DFT results

Formula, System, Functional, Remark, "Core-level Ir 4f7/2 binding energy (from the Fermi level, calibrated to one measured line) [eV]", Core-level Ir 4f7/2 binding-energy shift (relative to the substrate's own line) [eV]
bare Ir(111), "surface Ir atom (bonded to 9 Ir, and to Cl and Si of the adsorbate; 0.1 Å above the adsorbate-free surface's top heavy atom) beside reacted SiHCl3 (split into Cl2Si (on Ir), H (on Ir) and Cl (on Ir)), coverage 0.98 per nm²", RPBE ΔSCF on r²SCAN+rVV10 geometries, "its lab check passed, but had no case like this; other products may be lower", 60.46, -0.35